compound & symmetry & system & theory & result \\
\hline
Nb4Cr2Si5(110) & Ibam & - & DFT (r2SCAN) & E_surf 1.67 J/m2 \\
Ga4Se3S & P63mc & - & r2SCAN+D4 & static dielectric constant ε0 8.7 \\
BaSn3S4 & P21/c & temperature: 900, bands: hse06, carriers: holes, doping: 19 & AMSET without the carriers' screening of phonons (r2SCAN's bands fitted to HSE06's, with spin-orbit coupling) & AMSET-predicted Seebeck coefficient α at nh = 10¹⁹ cm⁻³ and T = 900 K 441 uV/K; maximum p-type power factor at 900 K from AMSET 3.4 μW/(cm K²); maximum p-type power factor along the best axis at 900 K from AMSET 7.0 μW/(cm K²); AMSET peak σS² along the most favorable axis divided by σS² along the least favorable axis at equal p-type doping and 900 K 4.8; p-type zT_max at 900 K for an assumed κ_lat 0.27 \\
Fe7Ge(114) & I4/mmm & - & DFT (r2SCAN) & E_surf 2.08 J/m2 \\
Sc3Al5O12 & Ia-3d & - & r2SCAN0 & heat of formation -3.57 eV per atom \\
Ni5SnSe2 & I4/mmm & - & DFT (PBEsol) & K0 52 GPa \\
LiCaSn & P-6m2 & - & DFT (r2SCAN) & mass density 3.67 g/cm3; decomposition energy (negative if stable) -2 meV atom⁻¹; energy of cohesion 2.95 eV per atom; DOS at the Fermi level 0.34 per eV per atom \\
AlSiCN & P3m1 & - & at 0 K, r2SCAN+rVV10 & largest clamped electro-optic coefficient 1.38 pm/V; max. n³r^S 17.0 pm/V; best-direction ratio of clamped n³r to the dielectric constant along the field 1.66 pm/V \\